compound	space group	method	remark	maximum zone-center phonon frequency (no LO-TO splitting) [cm^-1]
Cu4ICl3	P-43m	DFT (LDA)	without LO-TO splitting	252